Calculated properties

* AgAu$_{3}$O$_{4}$ (space group P$\bar{1}$), P$\bar{1}$ atomic arrangement with 57% mixed pairs: r²SCAN lattice constant a 6.619 Å, lattice constant b 6.659 Å, lattice constant c 6.768 Å, density 10.20 g/cm³, mean distance to the nearest neighbour 2.013 Å